Calculated properties

monoclinic Tl4TiSe4 [No. 14] was studied in r2SCAN+rVV10, where its electron band mass equals 5.30 mₑ.
Within r2SCAN+rVV10, monoclinic C9H6BrClO [No. 14] is found to have an electron band mass of 2.50 mₑ.